Calculated properties

Crystal & Space group & Method & Highest zone-center phonon frequency of the computed cell [cm^-1] \\
\hline
HfZrSiO6 & P1 & DFT (PBEsol) & 1035 \\
AlN & F-43m & PET-OMAD-S (machine-learned potential) & 696.0 \\